{"compound": "product complex for the gas-phase abstraction reaction RuOF₄ + SiCl₃ → RuOF₃ + SiCl₃F", "system": "calculated as a doublet", "method": "r²SCAN-D4//ωB97X-D3(BJ)", "remark": "not checked against measurements", "enthalpy minus the summed enthalpies of the isolated reactants, all at 298 K [kJ/mol]": -333.4}
{"compound": "reactant complex of the gas-phase ligand exchange Cu(acac)2 + AlH3 → CuH(acac) + AlH2(acac)", "system": "doublet; acac: acetylacetonate", "method": "PBE0-D3(BJ)//ωB97X-D3(BJ)", "remark": "not checked against measurements", "enthalpy minus the summed enthalpies of the isolated reactants, all at 298 K [kJ/mol]": -108.9}